[r²SCAN+D3] a-Sb–Se (16 at.% Sb and 84 at.% Se) (remark: a learned potential made the glass; the network and its density may be an artifact of the potential): E_form = -0.014 eV atom⁻¹
[r²SCAN+D3] a-Sb–Se–S (16 at.% Sb, 17.6 at.% Se and 66.4 at.% S) (remark: a learned potential made the glass; the network and its density may be an artifact of the potential): E_form = -0.011 eV atom⁻¹
[r²SCAN+rVV10] a-As–Te–Se (16 at.% As, 31 at.% Te and 53 at.% Se): E_form = 0.043 eV atom⁻¹
[r²SCAN+rVV10] a-As–Te–Se (8 at.% As, 28 at.% Te and 64 at.% Se): E_form = 0.061 eV atom⁻¹
[r²SCAN+D3] a-Sb–S (24 at.% Sb and 76 at.% S) (remark: a learned potential made the glass; the network and its density may be an artifact of the potential): E_form = -0.081 eV atom⁻¹
[r²SCAN+D3] a-Sb–Se (24 at.% Sb and 76 at.% Se) (remark: a learned potential made the glass; the network and its density may be an artifact of the potential): E_form = -0.065 eV atom⁻¹
[r²SCAN+rVV10] a-Ge–Te–Se (8 at.% Ge, 32 at.% Te and 60 at.% Se): E_form = 0.022 eV atom⁻¹